Calculated properties

r2SCAN+rVV10 predicts that GeClBr [Pnma] (cell parameters taken from GeClI) (remark: without LO-TO splitting) has a highest phonon wavenumber at q = 0 (without LO–TO splitting) of 312 1/cm.
r2SCAN+D3(BJ)-ATM gives Ba$_{4}$SiGeS$_{4}$Se$_{4}$ [Pm] (+1.5% strain applied along the [010] axis) a strain energy E$_{s}$ of 1.128 meV atom⁻¹ and a uniaxial stress (tension positive) of 0.815 GPa.